Calculations on Sr5MgSeS5 (space group Cm, no. 8) with PBEsol yield a longitudinal speed of sound in a polycrystal of 5.065 km/s, a transverse speed of sound in a polycrystal of 2.944 km/s and an elastic Debye temperature of 330.0 K.

With MACE-MPA-0 (machine-learned potential), we obtain for CaLaPt4 (space group F-43m, no. 216) a longitudinal speed of sound in a polycrystal of 3.823 km/s, a transverse speed of sound in a polycrystal of 1.917 km/s and an elastic Debye temperature of 236.8 K.

Calculations on Cd3InGa2P3Se3 (space group Cm) with PBEsol yield a longitudinal speed of sound in a polycrystal of 4.385 km/s, a transverse speed of sound in a polycrystal of 2.304 km/s and an elastic Debye temperature of 263.8 K.

Calculations on Tl3VSe3S (space group R3m, no. 160) with PBEsol yield a longitudinal speed of sound in a polycrystal of 2.344 km/s, a transverse speed of sound in a polycrystal of 1.097 km/s and an elastic Debye temperature of 121.8 K.

Calculations on Zr3Ru6Sn2Ge (space group Immm) with PBEsol yield a longitudinal speed of sound in a polycrystal of 5.902 km/s, a transverse speed of sound in a polycrystal of 3.224 km/s and an elastic Debye temperature of 425.6 K.

Calculations on Cu7P (space group Fm-3m) with GFN1-xTB (tight binding) yield a longitudinal speed of sound in a polycrystal of 3.982 km/s, a transverse speed of sound in a polycrystal of 1.581 km/s and an elastic Debye temperature of 223.0 K.

Calculations on Ca3MgAsSe2Cl (space group Immm, no. 71) with PBEsol yield a longitudinal speed of sound in a polycrystal of 5.021 km/s, a transverse speed of sound in a polycrystal of 2.945 km/s and an elastic Debye temperature of 336.9 K.

With MACE-MPA-0 (machine-learned potential), we obtain for Ir2ZnGe (space group Fm-3m, no. 225) a longitudinal speed of sound in a polycrystal of 4.325 km/s, a transverse speed of sound in a polycrystal of 1.660 km/s and an elastic Debye temperature of 232.3 K.

Calculations on CaPb3Ga4O10 (space group P1, no. 1) with PBEsol yield a longitudinal speed of sound in a polycrystal of 4.809 km/s, a transverse speed of sound in a polycrystal of 2.461 km/s and an elastic Debye temperature of 347.2 K.

With PET-OMat-S+D3(BJ) (machine-learned potential), we obtain for LiTaOsGe (space group F-43m, no. 216) a longitudinal speed of sound in a polycrystal of 4.948 km/s, a transverse speed of sound in a polycrystal of 2.664 km/s and an elastic Debye temperature of 366.3 K.

Calculations on Y2Au2S3O (space group Pm) with r²SCAN (remark: doubtful: it relaxed to a cell whose proportions differ from the given one's by over 8%) yield a longitudinal speed of sound in a polycrystal of 2.967 km/s, a transverse speed of sound in a polycrystal of 1.334 km/s and an elastic Debye temperature of 158.7 K.

Calculations on Ba2Ca4Sr3Mg3 (space group C2/m, no. 12) with PBEsol yield a longitudinal speed of sound in a polycrystal of 3.356 km/s, a transverse speed of sound in a polycrystal of 1.953 km/s and an elastic Debye temperature of 187.1 K.

Calculations on CaPd7 (space group Fm-3m, no. 225) with SevenNet-l3i5 (machine-learned potential) yield a longitudinal speed of sound in a polycrystal of 4.431 km/s, a transverse speed of sound in a polycrystal of 2.022 km/s and an elastic Debye temperature of 267.3 K.

With SevenNet-0 (machine-learned potential), we obtain for cubic perovskite CsMgCl3 a longitudinal speed of sound in a polycrystal of 3.980 km/s, a transverse speed of sound in a polycrystal of 2.212 km/s and an elastic Debye temperature of 243.9 K.

With PBEsol, we obtain for Sc3GaO (space group Pmmm, no. 47) a longitudinal speed of sound in a polycrystal of 5.898 km/s, a transverse speed of sound in a polycrystal of 3.075 km/s and an elastic Debye temperature of 403.6 K.

Calculations on Gd2Ni2Si5Ge (space group Amm2, no. 38) with PBEsol yield a longitudinal speed of sound in a polycrystal of 5.526 km/s, a transverse speed of sound in a polycrystal of 3.098 km/s and an elastic Debye temperature of 408.2 K.

With SevenNet-l3i5 (machine-learned potential), we obtain for Zr3TiO (space group Pm-3m) a longitudinal speed of sound in a polycrystal of 5.330 km/s, a transverse speed of sound in a polycrystal of 2.158 km/s and an elastic Debye temperature of 277.3 K.

With PET-OMAD-S (machine-learned potential), we obtain for ordered Sn0.25Si0.375Ge0.375 (space group Pm, no. 6) a longitudinal speed of sound in a polycrystal of 4.837 km/s, a transverse speed of sound in a polycrystal of 2.695 km/s and an elastic Debye temperature of 308.1 K.

With PBEsol, we obtain for Na3Ba2CaP2Sb (space group Amm2) a longitudinal speed of sound in a polycrystal of 4.252 km/s, a transverse speed of sound in a polycrystal of 2.555 km/s and an elastic Debye temperature of 278.4 K.

Calculations on NiIr3 (space group Pm-3m, no. 221) with MACE-MPA-0 (machine-learned potential) yield a longitudinal speed of sound in a polycrystal of 5.420 km/s, a transverse speed of sound in a polycrystal of 2.939 km/s and an elastic Debye temperature of 407.1 K.

With PBEsol, we obtain for VRuPt2 (space group P4/mmm, no. 123) a longitudinal speed of sound in a polycrystal of 5.696 km/s, a transverse speed of sound in a polycrystal of 3.249 km/s and an elastic Debye temperature of 446.8 K.

Calculations on ScZrCuZn (space group P4mm) with PBEsol yield a longitudinal speed of sound in a polycrystal of 4.699 km/s, a transverse speed of sound in a polycrystal of 2.083 km/s and an elastic Debye temperature of 270.8 K.

Calculations on Zr6AuGa (space group Pm-3, no. 200) with SevenNet-l3i5 (machine-learned potential) yield a longitudinal speed of sound in a polycrystal of 4.183 km/s, a transverse speed of sound in a polycrystal of 1.905 km/s and an elastic Debye temperature of 231.0 K.

With PBEsol, we obtain for PbSn2ZnSeS3 (space group Cm, no. 8) a longitudinal speed of sound in a polycrystal of 3.282 km/s, a transverse speed of sound in a polycrystal of 1.830 km/s and an elastic Debye temperature of 208.9 K.